Calculations on Hf3Ti4N7 (No. 12) with PET-OMAD-S (machine-learned potential) (remark: without LO-TO splitting) yield a highest zone-center phonon frequency of 643 cm-1.

Calculations on 2H-elemental silver (-2.4% biaxial strain in the (0001) plane) with EAM (force field) (remark: without LO-TO splitting) yield a highest zone-center phonon frequency of 170 cm-1.